| formula | space group | functional | remark | result |
|---|---|---|---|---|
| CeRuAl | Pnma | r²SCAN | - | 5d-projected local density of states at the Fermi level per eV per cerium atom 0.50; 4f-projected local density of states at the Fermi level per eV per cerium atom 1.27; 4d-projected local density of states at the Fermi level per eV per ruthenium atom 0.33; 3p-projected local density of states at the Fermi level per eV per aluminum atom 0.36 |
| SnGa4In3 | No. 59 | r²SCAN | - | σ_abs/V for a small spherical nanoparticle in water at λ = 400–700 nm 4.7 μm²/μm³; σ_abs/V for a small spherical nanoparticle in water at λ = 700–1350 nm 1.2 μm²/μm³ |
| CoTi2Zr | No. 123 | r²SCAN | - | m(Ti) -0.09 Bohr magnetons; m(Co) 1.40 Bohr magnetons |
| Cs3La2TbS6 | C2/m | HSE06 | 4f levels left out | theoretical minimum direct band gap 3.39 eV |
| Co6Sc12Si | No. 204 | r²SCAN | - | magnetization 0.017 T; spin polarization P at the Fermi energy 16 % |
| ordered SrMg0.75Zn0.25 | No. 123 | r²SCAN | - | interband contribution to ε2 at 3 eV 5.2; interband contribution to ε2 at 5 eV 1.9 |
| Y3Sr2Te6 | No. 12 | r2SCAN+rVV10 | - | Vzz at the Sr nucleus -0.75 ×10²¹ V/m²; strontium electric field gradient (EFG) asymmetry parameter 0.13; absolute value of the nuclear quadrupole coupling constant of strontium 5.56 MHz; highest-frequency Sr NQR line 0.925 MHz |
| InScO3 | No. 148 | r²SCAN | - | mean Bader atomic volume of scandium 8.5 Å³; mean Bader atomic volume of indium 11.9 Å³; mean Bader atomic volume of oxygen 13.5 Å³ |
| LaSiF7 | No. 11 | r2SCAN shifted to the HSE06 gap | - | long-wavelength index of refraction 1.43; electronic dielectric constant 2.04; refractive index at 589 nm 1.43; birefringence in the long-wavelength limit 0.019; birefringence value (Δn) at λ = 589 nm 0.020; Vd 130 |
| HfMo3 | Immm | r²SCAN | - | closest Mo–Mo contact distance 2.71 angstrom; shortest Hf–Mo bond length 2.79 angstrom |
| Mg2Ba2As2O | No. 12 | r²SCAN | - | Vzz at the Ba nucleus 3.35 ×10²¹ V/m²; barium electric field gradient (EFG) asymmetry parameter 0.50; absolute value of the nuclear quadrupole coupling constant of barium 19.1 MHz; highest-frequency Ba NQR line 9.96 MHz; Vzz at the Mg nucleus -1.40 ×10²¹ V/m²; magnesium electric field gradient (EFG) asymmetry parameter 0.63 |
| Na4TiO4 | P-1 | r²SCAN | - | effective mass of electrons 0.63 mₑ |
| Ra2Mg(BO3)2 | R-3m | r²SCAN | - | effective mass of electrons 0.38 mₑ |
| Rh2Mg2La | No. 139 | r²SCAN | - | formation energy -0.53 eV/atom |
| Al2BaSi3O4N4 | No. 36 | r²SCAN | - | ρ_calc 3.57 g cm⁻³ |
| IrMnGe | No. 189 | r²SCAN | - | second-order elastic constant C11 301 GPa; second-order elastic constant C12 154 GPa; second-order elastic constant C13 118 GPa; second-order elastic constant C33 237 GPa; second-order elastic constant C44 70.3 GPa |
| VCr2Li3O6 | No. 12 | r2SCAN+U | - | net spin moment 0.00 μ_B/atom |
| C13H16Br2Zr | No. 2 | r2SCAN+rVV10 | - | second-order elastic constant C45 0.2 GPa; second-order elastic constant C46 0.8 GPa; second-order elastic constant C56 -0.6 GPa |
| SnCdNa2Br6 | No. 146 | r2SCAN+rVV10 | - | shortest Cd–Br bond length 2.74 angstrom; shortest Na–Br bond length 2.88 angstrom; shortest Sn–Br bond length 2.91 angstrom |
| C6H13CdNO9 | P21 | r2SCAN+rVV10 | - | shortest H–O bond length 0.98 angstrom; shortest N–H bond length 1.02 angstrom; shortest H–C bond length 1.09 angstrom; shortest C–O bond length 1.25 angstrom; shortest Cd–O bond length 2.27 angstrom |
| CsTl3Te2 | Immm | r2SCAN+rVV10 | - | Vzz at the Cs nucleus -3.12 ×10²¹ V/m²; cesium electric field gradient (EFG) asymmetry parameter 0.90; absolute value of the nuclear quadrupole coupling constant of cesium 0.259 MHz; highest-frequency Cs NQR line 0.051 MHz |
| Mg2BaCsF7 | No. 123 | r2SCAN+SOC | - | r²SCAN bandgap including SOC 7.11 eV |
| NiCr3(PO4)4 | Pm | r2SCAN+U | - | effective mass of electrons 6.90 mₑ |
| U2ScLi3S6 | No. 12 | HSE06 | - | theoretical energy band gap 0.34 eV |